Within r2SCAN meta-GGA, tetragonal CoPt2Cu (space group P4/mmm) is found to have a net magnetization of 0.65 μB per atom. tetragonal Pd4Ni4Pt (space group I4/mmm) was studied in HISS, where its net magnetization equals 0.53 μB per atom. A (11-20)-oriented surface of hexagonal Gd2O3 (slab thickness = 5.6 Å) was studied in DFT (PBEsol), where its net magnetization equals 2.80 μB per atom. Within DFT (PBEsol), a (001)-oriented surface of tetragonal ErAgTe2 (space group P-421m) (slab thickness = 9.4 Å) is found to have a net magnetization of 0.69 μB per atom. A (100)-oriented surface of tetragonal Cr3Al4 (space group I4/mmm) (slab thickness = 7.5 Å) was studied in optB86b-vdW (remark: doubtful), where its net magnetization equals 0.53 μB per atom. orthorhombic CoRuNi2Si2 (space group Pmn21) was studied in r2SCAN meta-GGA, where its net magnetization equals 0.31 μB per atom. Within r2SCAN meta-GGA, CoPd4 (space group C2/m) (remark: doubtful: the cells may be in different spin or electronic states, so their differences needn't come from the stated change) is found to have a net magnetization of 0.67 μB per atom. Within r2SCAN meta-GGA, a (110)-oriented film of Rh5CoAl4 (thickness ≈ 8 Å) is found to have a net magnetization of 0.32 μB per atom. Within DFT-LDA, the (0001) surface of MnFe2Ni2 (space group R-3m) (4.0 Å film) is found to have a net magnetization of 2.25 μB per atom. Within BLYP, the (100) surface of CaMnFeSi2 (space group I-4m2) (5.8 Å film) is found to have a net magnetization of 0.85 μB per atom. Within DFT (PBEsol), a (100)-oriented film of Ir8Rh (≈8-Å-thick layer, film plane {110} in the underlying cubic frame, outermost Ir exchanged for Co) is found to have a net magnetization of 0.80 μB per atom. Within N12, a (110)-oriented surface of monoclinic VNbO4 (space group C2/m) (slab thickness = 11.0 Å) is found to have a net magnetization of 0.33 μB per atom. A (101)-oriented surface of tetragonal CoPd4Al5 (space group P4/mmm) (slab thickness = 5.8 Å) was studied in r2SCAN meta-GGA, where its net magnetization equals 0.06 μB per atom. Within HISS, orthorhombic Mg2MnGaN4 (space group Pmn21) is found to have a net magnetization of 0.25 μB per atom. A (11-20)-oriented surface of hexagonal MnCuGa (space group P-6m2) (slab thickness = 10.2 Å) was studied in HSEsol, where its net magnetization equals 1.33 μB per atom. cubic TmIn3 (space group Pm-3m) was studied in PBEsol+U, where its net magnetization equals 0.28 μB per atom. A (001)-oriented surface of orthorhombic CoNi2 (space group Immm) (slab thickness = 14.7 Å) was studied in DFT-LDA, where its net magnetization equals 0.97 μB per atom. Within DFT (PBEsol), SrCoGe2O6 (space group C2/c) is found to have a net magnetization of 0.30 μB per atom. Within r2SCAN meta-GGA, monoclinic Sc2VFeO6 (space group P21/c) is found to have a net magnetization of 0.67 μB per atom. Within r2SCAN meta-GGA, FeCo4Pt5 (space group Pmmm) is found to have a net magnetization of 1.32 μB per atom. A (110)-oriented surface of cubic MnCo2Al (space group Fm-3m) (slab thickness = 9.9 Å) was studied in DFT-LDA, where its net magnetization equals 1.00 μB per atom. Within r2SCAN meta-GGA, a (11-20)-oriented surface of hexagonal IrCo2 (space group P-6m2) (slab thickness = 6.5 Å) (remark: not the ground state) is found to have a net magnetization of 1.57 μB per atom. Within r2SCAN meta-GGA, a (11-20)-oriented surface of rhombohedral KIrF6 (space group R-3m) (slab thickness = 15.2 Å) is found to have a net magnetization of 0.25 μB per atom. Within DFT-LDA, a 2D sheet of trigonal MnSbTe (space group P3m1) (3 layers thick) is found to have a net magnetization of 0.90 μB per atom.